Computed values

[PET-OMat-S (machine-learned potential)] CdGaBiSe (R3m): formation energy = -0.28 eV/atom
[LDA] Ba₂Cd₂Au₄LiZn (C222) (remark: doubtful: it includes the strain energy of another functional's geometry): formation energy = -0.49 eV/atom
[revTPSS] Cd₄Hg₂Se₄TeS (Cm) (remark: doubtful: it includes the strain energy of another functional's geometry): formation energy = -0.38 eV/atom
[r²SCAN+SOC] CsLiTe (Pnma): formation energy = -1.24 eV/atom
[r²SCAN+rVV10] MoAu₆Zn (P4/mmm): formation energy = 0.15 eV/atom
[PET-OMat-S (machine-learned potential)] CoNi₂Mn (R3̄m): formation energy = 0.03 eV/atom
[SevenNet-l3i5 (machine-learned potential)] β-RuP₄: formation energy = -0.48 eV/atom
[HSE06] TiTaWRh (F4̄3m) (remark: doubtful: it includes the strain energy of another functional's geometry): formation energy = -0.46 eV/atom